Simulation summary

Task: estimate the PBE result for HfIr₃CoRh₂As₄ (No. 6).
Answer: mean distance from Rh to its 2 nearest neighbours 2.445 Å and mean distance from Co to its 2 nearest neighbours 2.440 Å